First-principles data

r2SCAN meta-GGA predicts that the (110) surface of FePt2Zn [P4/mmm] (7.8 Å film) has a vacuum work function of 4.86 eV.

HISS gives the (10-10) surface of Be2Re [P63/mmc] (7.5 Å film) a vacuum work function of 4.71 eV.

DFT (PBEsol) gives a (010) thin film of Y2IrGe (yttrium iridium germanide) (about 8 Å thick (on the ordered crystal's own axes), with Rh for the outermost Ir) a vacuum work function of 3.57 eV.

r2SCAN meta-GGA predicts that ReMoS2Te2 (110) [Imm2] (5.0 Å film) has a vacuum work function of 4.68 eV.

DFT-LDA predicts that a (0001) film of Ti2VMo2 (about 14 Å thick (on the ordered crystal's own axes), with Hf for the outermost Ti) has a vacuum work function of 3.35 eV.

r2SCAN+SOC predicts that the (001) surface of epsilon1-Cu3Ge [Pmmn] (9.0 Å film) has a vacuum work function of 4.62 eV. When Cu3Ge (ε1 (orthorhombic), Pmmn) is measured, the work function is 4.47 eV (film, epitaxial on c-plane sapphire, twinned, average over surface, KPFM).

HSE06 hybrid DFT gives a (110) thin film of intermetallic TaNbCrRu (about 11 Å thick, with V for the outermost Cr) (remark: doubtful) a vacuum work function of 4.69 eV.

HSE06 hybrid DFT predicts that a (100) thin film of TiSiSb (about 9 Å thick (on the ordered crystal's own axes), with V for the outermost Ti) (remark: doubtful) has a vacuum work function of 4.48 eV.

DFT (PBEsol) predicts that a (11-20) slab of Zr2O (zirconium oxide) [P-3m1] (6.5 Å film) has a vacuum work function of 3.03 eV.

HSE06 hybrid DFT gives Sc2AsS (10-10) [R-3m] (10.8 Å film) a vacuum work function of 3.87 eV.

DFT (PBEsol) gives Sc3Se2S (100) [Immm] (3.7 Å film) a vacuum work function of 3.31 eV.

r2SCAN meta-GGA gives intermetallic LuZnSn2 (100) [P4/nmm] (6.4 Å film) a vacuum work function of 4.35 eV.

HSE12s gives a (11-20) slab of VHfNbC3 (vanadium hafnium niobium carbide) [P3m1] (7.8 Å film) a vacuum work function of 3.65 eV.

r2SCAN meta-GGA predicts that the (010) surface of SrCaAuZn [Amm2] (6.5 Å film) has a vacuum work function of 3.15 eV.

HISS gives intermetallic FeCoNi (001) [Pnma] (14.9 Å film) (remark: doubtful) a vacuum work function of 4.00 eV.

HSE06 hybrid DFT gives AuCd-type PtNb (100) (4.6 Å film) a vacuum work function of 4.55 eV.

optB88-vdW gives a (11-20) slab of La2RuSi (lanthanum ruthenium silicide) [R3m] (10.4 Å film) a vacuum work function of 3.30 eV.

r2SCAN meta-GGA predicts that the (110) surface of Ni5In3Sn2 [Cmcm] (7.9 Å film) has a vacuum work function of 4.34 eV.

r2SCAN+SOC gives intermetallic Ta3WMo2 (101) [P4/mmm] (12.1 Å film) a vacuum work function of 3.83 eV.

r2SCAN+rVV10 gives the (110) surface of HfTa2Mn3 [P4/mmm] (6.5 Å film) a vacuum work function of 4.66 eV.

DFT (PBEsol) predicts that the (100) surface of MnNiCu2 [I4/mmm] (5.3 Å film) has a vacuum work function of 4.61 eV.

DFT (PBEsol) gives intermetallic RuIn3 (100) [P42/mnm] (17.5 Å film) a vacuum work function of 4.10 eV.

HISS gives a (110) slab of Ti2MoSb (titanium molybdenum antimonide) [P4/mmm] (9.6 Å film) a vacuum work function of 4.29 eV.

HSE06 hybrid DFT gives the (110) surface of MgSc3Ru2 [P4/mmm] (9.1 Å film) a vacuum work function of 3.81 eV.